DFT results

r2SCAN+rVV10 run on La-substituted Pbca HfO₂ (antipolar orthorhombic), La/(all cations) = 6.25%, compensating O vacancy site fraction = 1.56%, clamped to the polar phase's (111) plane at +3% biaxial strain, in its own lowest orientation, one quasi-random Hf30La2O63 cell finished: mean atomic charge of La from Bader analysis = 2.16 e, mean atomic charge of Hf from Bader analysis = 2.73 e, mean atomic charge of O from Bader analysis = -1.37 e
r2SCAN+rVV10 run on Hf₀.₅Zr₀.₅O₂:(La,Ta) in the polar Pca2₁ phase, on 6.25% and 6.25% of cation sites respectively, clamped to the polar phase's (001) plane at -2% biaxial strain, in its own lowest orientation, one quasi-random Hf14Zr14La2Ta2O64 cell finished: mean atomic charge of La from Bader analysis = 2.15 e, mean atomic charge of Hf from Bader analysis = 2.73 e, mean atomic charge of Zr from Bader analysis = 2.69 e, mean atomic charge of Ta from Bader analysis = 3.03 e, mean atomic charge of O from Bader analysis = -1.35 e
r2SCAN+rVV10 run on polar orthorhombic (Pca21) Hf0.5Zr0.5O2 with La on 6.25% of the cation sites and W on 3.12% of the cation sites, stress-free, one quasi-random Zr15Hf14La2WO64 cell finished: mean atomic charge of La from Bader analysis = 2.15 e, mean atomic charge of Hf from Bader analysis = 2.73 e, mean atomic charge of Zr from Bader analysis = 2.69 e, mean atomic charge of W from Bader analysis = 3.13 e, mean atomic charge of O from Bader analysis = -1.34 e
r2SCAN+rVV10 run on La,H-codoped t-Hf₀.₅Zr₀.₅O₂ (P42/nmc) with 6.25% La on the cation sublattice and 3.12% H on the anion sublattice, stress-free, one quasi-random Hf15Zr15La2O62H2 cell finished: mean atomic charge of La from Bader analysis = 2.14 e, mean atomic charge of Hf from Bader analysis = 2.73 e, mean atomic charge of Zr from Bader analysis = 2.68 e, mean atomic charge of O from Bader analysis = -1.36 e, mean atomic charge of H from Bader analysis = -0.60 e